Relaxed structures from a DFT study of an ordered alloy with Hf on 1 of 8 Ti sites in TiN (Fm-3m); neutral Ti7HfN8 cell of symmetry Fm-3m, in tension along [100]

They can include metastable forms, forms that only their symmetry keeps from distorting, and reference structures, such as a clean host or a free molecule. Many lattices were held, and may come from another functional.

The crystal with its guest (Ti7HfN8), relaxed in r2SCAN with the lattice free:
{"group": "Fm-3m", "cell": {"a": 8.553}, "sites": [["Hf", "4a", 0, 0, 0], ["N", "8c", 0.25, 0.25, 0.25], ["N", "24e", 0, 0, 0.2542], ["Ti", "4b", 0, 0, 0.5], ["Ti", "24d", 0, 0.25, 0.25]]}

The crystal with its guest (Ti7HfN8), relaxed in r2SCAN with its tensile strain held at 1% and its other strains free:
{"group": "I4/mmm", "cell": {"a": 6.037, "c": 8.638}, "sites": [["Hf", "2a", 0, 0, 0], ["N", "4d", 0, 0.5, 0.25], ["N", "4e", 0, 0, 0.2537], ["N", "8h", 0.2458, 0.2458, 0.5], ["Ti", "2b", 0, 0, 0.5], ["Ti", "4c", 0, 0.5, 0], ["Ti", "8f", 0.25, 0.25, 0.25]]}

The crystal with its guest (Ti7HfN8), relaxed in r2SCAN with its tensile strain held at 2.5% and its other strains free:
{"group": "I4/mmm", "cell": {"a": 6.022, "c": 8.767}, "sites": [["Hf", "2a", 0, 0, 0], ["N", "4d", 0, 0.5, 0.25], ["N", "4e", 0, 0, 0.253], ["N", "8h", 0.2456, 0.2456, 0.5], ["Ti", "2b", 0, 0, 0.5], ["Ti", "4c", 0, 0.5, 0], ["Ti", "8f", 0.25, 0.25, 0.25]]}

The crystal with its guest (Ti7HfN8), relaxed in r2SCAN with its tensile strain held at 5% and its other strains free:
{"group": "I4/mmm", "cell": {"a": 5.999, "c": 8.981}, "sites": [["Hf", "2a", 0, 0, 0], ["N", "4d", 0, 0.5, 0.25], ["N", "4e", 0, 0, 0.2518], ["N", "8h", 0.2454, 0.2454, 0.5], ["Ti", "2b", 0, 0, 0.5], ["Ti", "4c", 0, 0.5, 0], ["Ti", "8f", 0.25, 0.25, 0.25]]}

The crystal with its guest (Ti7HfN8), relaxed in r2SCAN with its tensile strain held at 7.5% and its other strains free:
{"group": "I4/mmm", "cell": {"a": 5.979, "c": 9.194}, "sites": [["Hf", "2a", 0, 0, 0], ["N", "4d", 0, 0.5, 0.25], ["N", "4e", 0, 0, 0.2504], ["N", "8h", 0.2453, 0.2453, 0.5], ["Ti", "2b", 0, 0, 0.5], ["Ti", "4c", 0, 0.5, 0], ["Ti", "8f", 0.25, 0.25, 0.25]]}

The crystal with its guest (Ti7HfN8), relaxed in r2SCAN with its tensile strain held at 10% and its other strains free:
{"group": "I4/mmm", "cell": {"a": 5.961, "c": 9.408}, "sites": [["Hf", "2a", 0, 0, 0], ["N", "4d", 0, 0.5, 0.25], ["N", "4e", 0, 0, 0.2489], ["N", "8h", 0.2451, 0.2451, 0.5], ["Ti", "2b", 0, 0, 0.5], ["Ti", "4c", 0, 0.5, 0], ["Ti", "8f", 0.25, 0.25, 0.25]]}

The crystal with its guest (Ti7HfN8), relaxed in r2SCAN with its tensile strain held at 12.5% and its other strains free:
{"group": "I4/mmm", "cell": {"a": 5.941, "c": 9.622}, "sites": [["Hf", "2a", 0, 0, 0], ["N", "4d", 0, 0.5, 0.25], ["N", "4e", 0, 0, 0.2474], ["N", "8h", 0.2449, 0.2449, 0.5], ["Ti", "2b", 0, 0, 0.5], ["Ti", "4c", 0, 0.5, 0], ["Ti", "8f", 0.25, 0.25, 0.25]]}

The crystal with its guest (Ti7HfN8), relaxed in r2SCAN with its tensile strain held at 15% and its other strains free:
{"group": "I4/mmm", "cell": {"a": 5.918, "c": 9.836}, "sites": [["Hf", "2a", 0, 0, 0], ["N", "4d", 0, 0.5, 0.25], ["N", "4e", 0, 0, 0.2456], ["N", "8h", 0.2447, 0.2447, 0.5], ["Ti", "2b", 0, 0, 0.5], ["Ti", "4c", 0, 0.5, 0], ["Ti", "8f", 0.25, 0.25, 0.25]]}

The crystal with its guest (Ti7HfN8), relaxed in r2SCAN with its tensile strain held at 17.5% and its other strains free:
{"group": "I4/mmm", "cell": {"a": 5.9, "c": 10.05}, "sites": [["Hf", "2a", 0, 0, 0], ["N", "4d", 0, 0.5, 0.25], ["N", "4e", 0, 0, 0.2437], ["N", "8h", 0.2445, 0.2445, 0.5], ["Ti", "2b", 0, 0, 0.5], ["Ti", "4c", 0, 0.5, 0], ["Ti", "8f", 0.25, 0.25, 0.25]]}

The crystal with its guest (Ti7HfN8), relaxed in r2SCAN with its tensile strain held at 13.75% and its other strains free:
{"group": "I4/mmm", "cell": {"a": 5.929, "c": 9.729}, "sites": [["Hf", "2a", 0, 0, 0], ["N", "4d", 0, 0.5, 0.25], ["N", "4e", 0, 0, 0.2463], ["N", "8h", 0.2448, 0.2448, 0.5], ["Ti", "2b", 0, 0, 0.5], ["Ti", "4c", 0, 0.5, 0], ["Ti", "8f", 0.25, 0.25, 0.25]]}

The crystal with its guest (Ti7HfN8), relaxed in PBEsol with the lattice free:
{"group": "Fm-3m", "cell": {"a": 8.499}, "sites": [["Hf", "4a", 0, 0, 0], ["N", "8c", 0.25, 0.25, 0.25], ["N", "24e", 0, 0, 0.2548], ["Ti", "4b", 0, 0, 0.5], ["Ti", "24d", 0, 0.25, 0.25]]}

The crystal with its guest (Ti7HfN8), relaxed in PBEsol with its tensile strain held at 1% and its other strains free:
{"group": "I4/mmm", "cell": {"a": 6.0, "c": 8.584}, "sites": [["Hf", "2a", 0, 0, 0], ["N", "4d", 0, 0.5, 0.25], ["N", "4e", 0, 0, 0.2544], ["N", "8h", 0.2451, 0.2451, 0.5], ["Ti", "2b", 0, 0, 0.5], ["Ti", "4c", 0, 0.5, 0], ["Ti", "8f", 0.25, 0.25, 0.25]]}

The crystal with its guest (Ti7HfN8), relaxed in PBEsol with its tensile strain held at 2.5% and its other strains free:
{"group": "I4/mmm", "cell": {"a": 5.985, "c": 8.711}, "sites": [["Hf", "2a", 0, 0, 0], ["N", "4d", 0, 0.5, 0.25], ["N", "4e", 0, 0, 0.2537], ["N", "8h", 0.245, 0.245, 0.5], ["Ti", "2b", 0, 0, 0.5], ["Ti", "4c", 0, 0.5, 0], ["Ti", "8f", 0.25, 0.25, 0.25]]}

The crystal with its guest (Ti7HfN8), relaxed in PBEsol with its tensile strain held at 5% and its other strains free:
{"group": "I4/mmm", "cell": {"a": 5.965, "c": 8.924}, "sites": [["Hf", "2a", 0, 0, 0], ["N", "4d", 0, 0.5, 0.25], ["N", "4e", 0, 0, 0.2526], ["N", "8h", 0.2448, 0.2448, 0.5], ["Ti", "2b", 0, 0, 0.5], ["Ti", "4c", 0, 0.5, 0], ["Ti", "8f", 0.25, 0.25, 0.25]]}

The crystal with its guest (Ti7HfN8), relaxed in PBEsol with its tensile strain held at 7.5% and its other strains free:
{"group": "I4/mmm", "cell": {"a": 5.947, "c": 9.136}, "sites": [["Hf", "2a", 0, 0, 0], ["N", "4d", 0, 0.5, 0.25], ["N", "4e", 0, 0, 0.2514], ["N", "8h", 0.2447, 0.2447, 0.5], ["Ti", "2b", 0, 0, 0.5], ["Ti", "4c", 0, 0.5, 0], ["Ti", "8f", 0.25, 0.25, 0.25]]}

The crystal with its guest (Ti7HfN8), relaxed in PBEsol with its tensile strain held at 10% and its other strains free:
{"group": "I4/mmm", "cell": {"a": 5.928, "c": 9.349}, "sites": [["Hf", "2a", 0, 0, 0], ["N", "4d", 0, 0.5, 0.25], ["N", "4e", 0, 0, 0.2499], ["N", "8h", 0.2445, 0.2445, 0.5], ["Ti", "2b", 0, 0, 0.5], ["Ti", "4c", 0, 0.5, 0], ["Ti", "8f", 0.25, 0.25, 0.25]]}

The crystal with its guest (Ti7HfN8), relaxed in PBEsol with its tensile strain held at 12.5% and its other strains free:
{"group": "I4/mmm", "cell": {"a": 5.908, "c": 9.561}, "sites": [["Hf", "2a", 0, 0, 0], ["N", "4d", 0, 0.5, 0.25], ["N", "4e", 0, 0, 0.2484], ["N", "8h", 0.2444, 0.2444, 0.5], ["Ti", "2b", 0, 0, 0.5], ["Ti", "4c", 0, 0.5, 0], ["Ti", "8f", 0.25, 0.25, 0.25]]}

The crystal with its guest (Ti7HfN8), relaxed in PBEsol with its tensile strain held at 15% and its other strains free:
{"group": "I4/mmm", "cell": {"a": 5.888, "c": 9.774}, "sites": [["Hf", "2a", 0, 0, 0], ["N", "4d", 0, 0.5, 0.25], ["N", "4e", 0, 0, 0.2466], ["N", "8h", 0.2442, 0.2442, 0.5], ["Ti", "2b", 0, 0, 0.5], ["Ti", "4c", 0, 0.5, 0], ["Ti", "8f", 0.25, 0.25, 0.25]]}

The crystal with its guest (Ti7HfN8), relaxed in PBEsol with its tensile strain held at 17.5% and its other strains free:
{"group": "I4/mmm", "cell": {"a": 5.87, "c": 9.986}, "sites": [["Hf", "2a", 0, 0, 0], ["N", "4d", 0, 0.5, 0.25], ["N", "4e", 0, 0, 0.2446], ["N", "8h", 0.244, 0.244, 0.5], ["Ti", "2b", 0, 0, 0.5], ["Ti", "4c", 0, 0.5, 0], ["Ti", "8f", 0.25, 0.25, 0.25]]}

The crystal with its guest (Ti7HfN8), relaxed in PBEsol with its tensile strain held at 13.7% and its other strains free:
{"group": "I4/mmm", "cell": {"a": 5.898, "c": 9.663}, "sites": [["Hf", "2a", 0, 0, 0], ["N", "4d", 0, 0.5, 0.25], ["N", "4e", 0, 0, 0.2473], ["N", "8h", 0.2443, 0.2443, 0.5], ["Ti", "2b", 0, 0, 0.5], ["Ti", "4c", 0, 0.5, 0], ["Ti", "8f", 0.25, 0.25, 0.25]]}

The crystal with its guest (Ti7HfN8), relaxed in RPBE with the lattice free:
{"group": "Fm-3m", "cell": {"a": 8.638}, "sites": [["Hf", "4a", 0, 0, 0], ["N", "8c", 0.25, 0.25, 0.25], ["N", "24e", 0, 0, 0.2542], ["Ti", "4b", 0, 0, 0.5], ["Ti", "24d", 0, 0.25, 0.25]]}

The crystal with its guest (Ti7HfN8), relaxed in RPBE with its tensile strain held at 1% and its other strains free:
{"group": "I4/mmm", "cell": {"a": 6.097, "c": 8.725}, "sites": [["Hf", "2a", 0, 0, 0], ["N", "4d", 0, 0.5, 0.25], ["N", "4e", 0, 0, 0.2538], ["N", "8h", 0.2457, 0.2457, 0.5], ["Ti", "2b", 0, 0, 0.5], ["Ti", "4c", 0, 0.5, 0], ["Ti", "8f", 0.25, 0.25, 0.25]]}

The crystal with its guest (Ti7HfN8), relaxed in RPBE with its tensile strain held at 2.5% and its other strains free:
{"group": "I4/mmm", "cell": {"a": 6.081, "c": 8.854}, "sites": [["Hf", "2a", 0, 0, 0], ["N", "4d", 0, 0.5, 0.25], ["N", "4e", 0, 0, 0.2531], ["N", "8h", 0.2455, 0.2455, 0.5], ["Ti", "2b", 0, 0, 0.5], ["Ti", "4c", 0, 0.5, 0], ["Ti", "8f", 0.25, 0.25, 0.25]]}

The crystal with its guest (Ti7HfN8), relaxed in RPBE with its tensile strain held at 5% and its other strains free:
{"group": "I4/mmm", "cell": {"a": 6.058, "c": 9.07}, "sites": [["Hf", "2a", 0, 0, 0], ["N", "4d", 0, 0.5, 0.25], ["N", "4e", 0, 0, 0.2519], ["N", "8h", 0.2453, 0.2453, 0.5], ["Ti", "2b", 0, 0, 0.5], ["Ti", "4c", 0, 0.5, 0], ["Ti", "8f", 0.25, 0.25, 0.25]]}

The crystal with its guest (Ti7HfN8), relaxed in RPBE with its tensile strain held at 7.5% and its other strains free:
{"group": "I4/mmm", "cell": {"a": 6.037, "c": 9.286}, "sites": [["Hf", "2a", 0, 0, 0], ["N", "4d", 0, 0.5, 0.25], ["N", "4e", 0, 0, 0.2505], ["N", "8h", 0.2452, 0.2452, 0.5], ["Ti", "2b", 0, 0, 0.5], ["Ti", "4c", 0, 0.5, 0], ["Ti", "8f", 0.25, 0.25, 0.25]]}

The crystal with its guest (Ti7HfN8), relaxed in RPBE with its tensile strain held at 10% and its other strains free:
{"group": "I4/mmm", "cell": {"a": 6.016, "c": 9.502}, "sites": [["Hf", "2a", 0, 0, 0], ["N", "4d", 0, 0.5, 0.25], ["N", "4e", 0, 0, 0.2489], ["N", "8h", 0.245, 0.245, 0.5], ["Ti", "2b", 0, 0, 0.5], ["Ti", "4c", 0, 0.5, 0], ["Ti", "8f", 0.25, 0.25, 0.25]]}

The crystal with its guest (Ti7HfN8), relaxed in RPBE with its tensile strain held at 15% and its other strains free:
{"group": "I4/mmm", "cell": {"a": 5.972, "c": 9.934}, "sites": [["Hf", "2a", 0, 0, 0], ["N", "4d", 0, 0.5, 0.25], ["N", "4e", 0, 0, 0.2456], ["N", "8h", 0.2446, 0.2446, 0.5], ["Ti", "2b", 0, 0, 0.5], ["Ti", "4c", 0, 0.5, 0], ["Ti", "8f", 0.25, 0.25, 0.25]]}

The crystal with its guest (Ti7HfN8), relaxed in RPBE with its tensile strain held at 17.5% and its other strains free:
{"group": "I4/mmm", "cell": {"a": 5.954, "c": 10.15}, "sites": [["Hf", "2a", 0, 0, 0], ["N", "4d", 0, 0.5, 0.25], ["N", "4e", 0, 0, 0.2436], ["N", "8h", 0.2444, 0.2444, 0.5], ["Ti", "2b", 0, 0, 0.5], ["Ti", "4c", 0, 0.5, 0], ["Ti", "8f", 0.25, 0.25, 0.25]]}

The crystal with its guest (Ti7HfN8), relaxed in RPBE with its tensile strain held at 12.5% and its other strains free:
{"group": "I4/mmm", "cell": {"a": 5.994, "c": 9.718}, "sites": [["Hf", "2a", 0, 0, 0], ["N", "4d", 0, 0.5, 0.25], ["N", "4e", 0, 0, 0.2472], ["N", "8h", 0.2448, 0.2448, 0.5], ["Ti", "2b", 0, 0, 0.5], ["Ti", "4c", 0, 0.5, 0], ["Ti", "8f", 0.25, 0.25, 0.25]]}
